First-principles data

GGA-PBEsol predicts that rhombohedral LuSiO (R-3m, No. 166) has a bulk elastic modulus of 118 GPa.
PET-OMAD-S (machine-learned potential) predicts that monoclinic Ca2LuWO6 (C2/m, No. 12) has a bulk elastic modulus of 142 GPa.
r²SCAN gives hexagonal SrPdIn (P-62m, No. 189) a bulk elastic modulus of 58 GPa.
GGA-PBEsol gives rhombohedral ScIn3AlN5 (R3m, No. 160) a bulk elastic modulus of 147 GPa.
HSE gives La2Ru3CoGa4 (P-4m2) a bulk elastic modulus of 103 GPa.
vdW-DF-C09 gives Lu4NO3 (Pm-3m) a bulk elastic modulus of 171 GPa.
GGA-PBEsol gives ZnB4O7 (Cmcm) a bulk elastic modulus of 230 GPa.
GGA-PBEsol predicts that GaBSb2 (R3m) has a bulk elastic modulus of 68 GPa.
rigid-ion Morse (force field) gives Ca2GeO4 (P21/c) a bulk elastic modulus of 91 GPa.
EAM (force field) gives tetragonal FePd4Ni4 (I4/mmm, No. 139) a bulk elastic modulus of 157 GPa.
GGA-PBEsol gives orthorhombic VB4 (Immm, No. 71) a bulk elastic modulus of 268 GPa.
r²SCAN gives hexagonal BaHSeBr (P63mc, No. 186) a bulk elastic modulus of 16 GPa.
EAM (force field) predicts that PtNi3Cu2 (P-3m1) has a bulk elastic modulus of 184 GPa.
SevenNet-0 (machine-learned potential) gives MgRhF6 (P3) a bulk elastic modulus of 21 GPa.
MACE-MPA-0 (machine-learned potential) gives FeCoAl4O8 (F-43m) (remark: not the ground state) a bulk elastic modulus of 188 GPa.
PET-MAD-S 1.6 (machine-learned potential) gives orthorhombic CaY2Au2AgIn3 (Imm2, No. 44) a bulk elastic modulus of 68 GPa.